First-principles data

r2SCAN molecular dynamics predicts that the recoil ejection of S from the surface of bare zinc-blende ZnS(110) (single trajectory, S bonded to 4 Zn atoms of the slab and 2.05 Å lower than the highest atom, given 10.14 eV of kinetic energy along the outward normal, 1.22 nm² supercell, T = 0 K) has a magnetisation integrated within the S's atomic spheres at t = 7.01 fs of 0.00 μB, a magnetisation integrated within the S's atomic spheres at t = 14.68 fs of 0.00 μB, a magnetisation integrated within the S's atomic spheres at t = 23.01 fs of 0.00 μB, a magnetisation integrated within the S's atomic spheres at t = 32.09 fs of 0.00 μB, a magnetisation integrated within the S's atomic spheres at t = 43.26 fs of 0.63 μB and a magnetisation integrated within the S's atomic spheres at t = 56.77 fs of 0.72 μB.